Computed values

We ran HSE06 on the N_{As}–Vac_{As} complex in zincblende GaAs (most favourable atomic arrangement for each defect charge) and found that its relaxation volume at charge -1, Fermi level at the top of the valence band is -53.1 Å³, its trace of the relaxation volume tensor for q = -1, EF at the CBM is -72.0 Å³, its biaxial strain coefficient of the defect formation energy ((001) plane, tensile positive), lowest value over all orientations, charge state -1, Fermi energy at the valence-band edge is 174 meV/%, its (dE_f/dε_∥)_max over orientations, (001) biaxial strain, tension positive, q = -1, EF = E_VBM is 453 meV/%, its lowest slope of formation energy vs. tensile strain among defect orientations, uniaxial stress along [110], charge -1, Fermi level at the valence band maximum is 72 meV/% and its upper limit over orientations of the formation energy vs. tensile strain slope, uniaxial stress along [110], charge -1, Fermi energy at the valence band edge is 222 meV/%.